| crystal | space group | case | method | result |
|---|---|---|---|---|
| VTa₅C₃ | P3m1 | neutral tantalum-site vacancy (site 1 of 5), 36-atom cell | r²SCAN | density of states within about 0.4 eV of the Fermi level 0.390 states/eV per atom |
| TaSnSe4 | C2/m | - | rVV10 | density of states within about 0.4 eV of the Fermi level 0.389 states/eV per atom |
| LaPt3Al2 | P6/mmm | neutral Al interstitial, 36-atom cell | GGA-PBEsol | density of states within about 0.4 eV of the Fermi level 0.407 states/eV per atom |
| Zn₂IrMgO₆ | R3 | neutral iridium-site vacancy, 40-atom cell | MS-PBEl | density of states within about 0.4 eV of the Fermi level 0.481 states/eV per atom |
| TiHfSi₄ | Pmma | - | N12 | density of states within about 0.4 eV of the Fermi level 0.293 states/eV per atom |
| Sc₄As₃Te | Cmmm | - | HISS | density of states within about 0.4 eV of the Fermi level 0.224 states/eV per atom |
| Co₄HfSc | F4̄3m | neutral cobalt-site vacancy, 24-atom cell | HSE | density of states within about 0.4 eV of the Fermi level 0.405 states/eV per atom; spin polarisation near the Fermi level 4.08 %; net spin moment of the cell 17.61 μB; largest spin moment on one atom 1.807 μB |
| NiPd₆Mn | P4/mmm | - | r²SCAN | density of states within about 0.4 eV of the Fermi level 0.931 states/eV per atom; spin polarisation near the Fermi level -46.14 %; largest spin moment on one atom 4.258 μB |
| Sr2Ir3CuGa4 | P-4m2 | - | HSE | density of states within about 0.4 eV of the Fermi level 0.360 states/eV per atom |
| Ga₃In₄As₂Sb₅ | P1 | neutral arsenic-site vacancy (next to 4 Ga and 2 In), 28-atom cell | HSE | density of states within about 0.4 eV of the Fermi level 0.378 states/eV per atom |
| Y₄AsPSe₂ | P2/m | neutral antisite selenium on the arsenic sublattice, 32-atom cell | HSE | density of states within about 0.4 eV of the Fermi level 0.285 states/eV per atom |
| ZnAgMg | P6̄m2 | - | BEEF-vdW | density of states within about 0.4 eV of the Fermi level 0.270 states/eV per atom |